(2×2) reconstruction of clean GaAs(111)A, reaction Zn(C2H5)2(g) → ZnC2H5* + C2H5* (dissociative adsorption; ZnC2H5 goes to the As atom and C2H5 to the Ga atom) at two bonded surface atoms (bare Ga and bare As), 1.66 nm² slab cell; r²SCAN+rVV10; length of the new Zn-As bond in the product: 2.46 Å; length of the new C-Ga bond in the product: 1.99 Å